Simulation summary

## zircon-type HfSiO4, Mn atom occupying a Hf lattice site, charge +1, spin 2, about Cs symmetry, nucleus: Mn with 6 O at 1.89 to 2.10 Å, part of the defect and with the most spin
DFT-HSE06 results
remark: transition-metal guests' couplings missed their lab check; the ground state is unsure; the orbital term is left out, and may be large
isotropic hyperfine constant a of ⁵⁵Mn: -105 MHz
axial hyperfine constant b(⁵⁵Mn) (A∥ = A_iso + 2b): 4.15 MHz

## anatase TiO2 in I41/amd, Mn on Ti's site, charge -2, spin 5/2, about D2d symmetry, nucleus: Mn with 6 O at 2.05 to 2.19 Å, part of the defect and with the most spin
DFT-HSE06 results
remark: transition-metal guests' couplings missed their lab check; the orbital term is left out, and may be large
isotropic hyperfine constant a of ⁵⁵Mn: -159 MHz
axial hyperfine constant b(⁵⁵Mn) (A∥ = A_iso + 2b): 0.46 MHz

## zinc-blende GaAs in F-43m, Mn on Ga's site, charge -1, spin 5/2, about Td symmetry, nucleus: Mn with 4 As at 2.51 Å, part of the defect and with the most spin
DD-PBE0 on HSE06 geometries results
remark: transition-metal guests' couplings missed their lab check; the orbital term is left out, and may be large
isotropic hyperfine constant a of ⁵⁵Mn: -54.8 MHz
axial hyperfine constant b(⁵⁵Mn) (A∥ = A_iso + 2b): 0.00 MHz

## sapphire (Al2O3), Mn atom occupying an Al lattice site, charge -1, spin 5/2, about C3 symmetry, nucleus: Mn with 6 O at 1.99 to 2.21 Å, part of the defect and with the most spin
PBEsol on HSE06 geometries results
remark: transition-metal guests' couplings missed their lab check; the orbital term is left out, and may be large
isotropic hyperfine constant a of ⁵⁵Mn: -122 MHz
axial hyperfine constant b(⁵⁵Mn) (A∥ = A_iso + 2b): -0.99 MHz